Simulation summary

According to r2SCAN meta-GGA, AuIn3As2Te2 (P-42m, tetragonal) has a calculated density of 6.23 g/cc, a decomposition energy (negative if stable) of 9 meV atom⁻¹ and a cohesive energy of 2.97 eV/atom.
At the r²SCAN+rVV10 level, aluminum bismuth phosphide (Al5BiP4) (Cc, monoclinic) shows a ΔEf of -0.52 eV/atom.
At the r²SCAN+U level, strontium titanium vanadium oxide (SrTi4V3O12) (C2/m, monoclinic) shows a magnetic moment per atom of 0.00 μ_B/atom.
According to r2SCAN meta-GGA, hafnium niobium oxide (Hf2NbO6) (P21/c, monoclinic) has a ΔEf of -3.45 eV/atom.